DFT results

Within r2SCAN, Ca3GaN in Pm-3m, no. 221 is found to have a lattice constant a of 4.852 Å.

Ge6TeSe5 in Cm, no. 8 was studied in r2SCAN, where its lattice constant a equals 7.590 Å, its lattice constant b equals 11.88 Å and its lattice constant c equals 6.865 Å.

Within r2SCAN, Sb substituting for As (8-fold site) in RbZn4As3 in P4/mmm (1 in 12) is found to have a lattice constant a of 4.169 Å, a lattice constant c of 10.47 Å, a mean distance from the doped site to its 8 nearest neighbours of 2.754 Å and a change in volume per atom of 1.607 %.

Within r2SCAN, V6PtAl in Pm-3, no. 200 is found to have a lattice constant a of 4.777 Å.

Within r2SCAN, a cesium dopant on a rubidium site (6-fold site) in Rb4CdBr6 in R-3c, no. 167 (1-in-16 replacement) is found to have a lattice constant a of 13.10 Å, a lattice constant c of 16.54 Å, a mean distance from the doped site to its 6 nearest neighbours of 3.483 Å and a change in volume per atom of 0.910 %.

An indium dopant on a silicon site (site 2 of 3) in Y2RuIr3Si4 in C222, no. 21 (1-in-12 replacement) was studied in r2SCAN, where its lattice constant a equals 5.896 Å, its lattice constant b equals 5.917 Å, its lattice constant c equals 9.686 Å, its mean distance from the doped site to its 4 nearest neighbours equals 2.609 Å and its change in volume per atom equals 1.891 %.

Within r2SCAN, CaPt2ZnSi in P4/nmm, no. 129 is found to have a lattice constant a of 4.130 Å and a lattice constant c of 10.45 Å.

Within r2SCAN, an indium dopant on a tin site in Zr5Pb3Sn in P63/mcm, no. 193 (1-in-4 replacement) is found to have a lattice constant a of 8.922 Å, a lattice constant c of 6.021 Å, a mean distance from the doped site to its 8 nearest neighbours of 2.931 Å and a change in volume per atom of -0.118 %.